PBEsol+DMFT at 600 K with a fixed double counting, paramagnetic run on NbMn2B4 (Immm), double counting: fixed, kelvin: 600 finished: DMFT spectral gap in the paramagnetic state = 0.0 eV, largest screened local moment along one axis from paramagnetic DMFT = 1.7 Bohr magnetons, largest DMFT instantaneous on-site magnetic moment (z component) = 2.49 Bohr magnetons